Within DFT-LDA, In4S2TeSe3 in P1 (remark: doubtful: it includes the strain energy of another functional's geometry) is found to have an E_mix (ref. In2STe2 and In2SSe2, both Imm2) of 4.597 meV atom⁻¹.